crystal, system, functional, remark, surface-normal component of the infrared intensity per cell [km/mol]
α-cristobalite SiO2(101) surface with 4.9 single silanol groups per nm², "band of the Si-O stretch of OH bonded to La and Si (mixed with the Si-O stretch of OH bonded to Si; one mode per cell) at the reacting site before the step La-O-H* + HfCl4 → La-O-HfCl3* + HCl (earlier: LaCp3 binds at O-H and loses Cp as CpH, then H2O replaces the grafted group's Cp with OH, releasing CpH (twice)), 1.6 nm² supercell", rev-vdW-DF2, "not checked against measurements; other bonds also changed, which the equation doesn't show", 7.7